First-principles data

* amorphous ternary oxide containing indium and gallium in a mole ratio of 1 to 1, Ga atom (bonded to 4 O; 3.88 Å from the defect) at an O vacancy with one H 3.7 Å away (charge -1; as H on metal; the missing O was bonded to 1 In and 2 Ga; the metals nearest to the vacant site are In at 1.5 Å, In at 2.0 Å, In at 2.4 Å, In at 3.3 Å and Ga at 3.3 Å): LAK on r2SCAN geometries (remark: such values missed their lab check; a learned potential made the glass; it may ionize in a larger cell; metals trap two of the electrons, and in HSE06 such forms are almost never as stable as charge +1) quadrupole coupling C_Q of ⁷¹Ga 26.0 MHz
* amorphous Ga-Zn oxide (Ga:Zn = 2:1), Ga atom (bonded to 4 O; to 5 O without the defect; 3.90 Å from the defect) at interstitial H (charge -1; as a hydroxyl; nearest metals Ga at 2.4 Å, Ga at 2.4 Å, Ga at 2.7 Å, Zn at 2.8 Å and Ga at 3.1 Å): LAK on r2SCAN geometries (remark: such values missed their lab check; a learned potential made the glass; metals trap two of the electrons; includes a lasting rearrangement of the glass; the sign means little, as η is near 1) quadrupole coupling C_Q of ⁷¹Ga 10.9 MHz
* amorphous ternary oxide containing indium and gallium in a mole ratio of 1 to 5, Ga atom (bonded to 5 O; 3.05 Å from the defect) at an O vacancy (charge +2; the missing O was bonded to 4 Ga; nearest metals Ga at 2.2 Å, Ga at 2.3 Å, Ga at 3.1 Å, Ga at 3.1 Å and Ga at 3.1 Å): r2SCAN (remark: such values missed their lab check; a learned potential made the glass; includes a lasting rearrangement of the glass; the sign means little, as η is near 1) quadrupole coupling C_Q of ⁷¹Ga 21.7 MHz, field-gradient asymmetry η 0.91
* amorphous ternary oxide containing gallium and zinc in a mole ratio of 5 to 1, Ga atom (bonded to 5 O; to 4 O without the defect; 3.67 Å from the defect) at an O vacancy (charge 0; the missing O was bonded to 3 Ga; nearest metals Ga at 1.4 Å, Ga at 1.6 Å, Ga at 2.6 Å, Ga at 3.3 Å and Ga at 3.3 Å): HSE06 on r2SCAN geometries (remark: such values missed their lab check; a learned potential made the glass; includes a lasting rearrangement of the glass) quadrupole coupling C_Q of ⁷¹Ga -20.2 MHz